{"compound": "trigonal V2HfSiC4", "space_group": "P3m1, #156", "method": "SevenNet-l3i5 (machine-learned potential)", "remark": "doubtful: it relaxed to a cell whose proportions differ from the given one's by over 8%", "bulk modulus [GPa]": 188}